HfZrNiRh (space group F-43m) | DFT-r2SCAN | ω_p 5.61 eV | rms electron group velocity at E_F 4.86 ×10⁵ m/s | bulk resistivity × electron mean free path 7.75 ×10⁻¹⁶ Ω m²
YbRu2Ge2 (space group I4/mmm, no. 139) | DFT-r2SCAN | ω_p 2.63 eV | rms electron group velocity at E_F 1.95 ×10⁵ m/s | bulk resistivity × electron mean free path 18.3 ×10⁻¹⁶ Ω m² | minimum plasma frequency 1.97 eV | Drude plasma energy (maximum over directions) 2.91 eV | product of bulk resistivity and mean free path (ρ_0λ) along the optimal axis 15.9 ×10⁻¹⁶ Ω m²
Mo2AlSi3 (space group P4mm, no. 99) | DFT-r2SCAN | ω_p 3.18 eV | rms electron group velocity at E_F 3.52 ×10⁵ m/s | bulk resistivity × electron mean free path 18.0 ×10⁻¹⁶ Ω m² | minimum plasma frequency 2.05 eV | Drude plasma energy (maximum over directions) 3.62 eV | product of bulk resistivity and mean free path (ρ_0λ) along the optimal axis 14.3 ×10⁻¹⁶ Ω m²
BaCuIn3 (space group I4mm, no. 107) | DFT-r2SCAN | ω_p 5.27 eV | rms electron group velocity at E_F 8.50 ×10⁵ m/s | bulk resistivity × electron mean free path 15.4 ×10⁻¹⁶ Ω m² | minimum plasma frequency 4.67 eV | Drude plasma energy (maximum over directions) 5.54 eV | product of bulk resistivity and mean free path (ρ_0λ) along the optimal axis 13.7 ×10⁻¹⁶ Ω m²
NdGa6 (space group P4/nbm, no. 125) | DFT-r2SCAN | ω_p 4.08 eV | rms electron group velocity at E_F 10.1 ×10⁵ m/s | bulk resistivity × electron mean free path 32.3 ×10⁻¹⁶ Ω m² | minimum plasma frequency 2.79 eV | Drude plasma energy (maximum over directions) 4.59 eV | product of bulk resistivity and mean free path (ρ_0λ) along the optimal axis 26.9 ×10⁻¹⁶ Ω m²
La3Si5 (space group Cmcm, no. 63) | DFT-r2SCAN | ω_p 2.86 eV | rms electron group velocity at E_F 3.66 ×10⁵ m/s | bulk resistivity × electron mean free path 23.7 ×10⁻¹⁶ Ω m² | minimum plasma frequency 2.45 eV | Drude plasma energy (maximum over directions) 3.28 eV | product of bulk resistivity and mean free path (ρ_0λ) along the optimal axis 18.1 ×10⁻¹⁶ Ω m²
Cu7Ga (space group Fm-3m) | DFT-r2SCAN | ω_p 7.63 eV | rms electron group velocity at E_F 10.0 ×10⁵ m/s | bulk resistivity × electron mean free path 8.81 ×10⁻¹⁶ Ω m²
Y2ScAu3 (space group P4/mmm, no. 123) | DFT-r2SCAN | ω_p 5.13 eV | rms electron group velocity at E_F 6.28 ×10⁵ m/s | bulk resistivity × electron mean free path 12.3 ×10⁻¹⁶ Ω m² | minimum plasma frequency 4.44 eV | Drude plasma energy (maximum over directions) 5.45 eV | product of bulk resistivity and mean free path (ρ_0λ) along the optimal axis 10.8 ×10⁻¹⁶ Ω m²